Calculated properties

Formula & Space group & Case & Functional & Remark & Result \\
\hline
NaRhGa & No. 129 & - & GGA-PBEsol & - & softest optical mode frequency at q = 0 (negative if unstable) 99.95 cm^-1 \\
In$_{3}$Ga$_{2}$P$_{4}$Sb & No. 8 & +2.25% shear strain between [100] and [010] & GGA-PBEsol & without LO-TO splitting & ω$_{max}$(Γ) 353 cm^-1 \\
WRuIr2 & Ama2 & - & AM05 & - & computed band gap E$_{g}$ 0.0 eV \\
Si$_{2}$CGe & No. 42 & - & r²SCAN & - & mean density of states in a window of roughly ±0.2 eV centred on E$_{F}$ 0.036 states/eV per atom \\
IrNiSb & No. 129 & - & HSEsol & - & mean density of states in a window of roughly ±0.2 eV centred on E$_{F}$ 0.088 states/eV per atom \\
In$_{3}$GaAs$_{3}$Sb & No. 6 & +0.75% uniaxial strain along [001] & GGA-PBEsol & - & mean atomic volume 28 Å³ per atom \\
Ca2Au & Cmce & - & rMS-RPBEl & - & computed band gap E$_{g}$ 0.0 eV \\
ordered Lu$_{2}$Te$_{0.5}$S$_{2.5}$ & No. 6 & - & r2SCAN+D3(BJ) & doubtful: it includes the strain energy of another functional's geometry & formation enthalpy -2.2 eV atom⁻¹ \\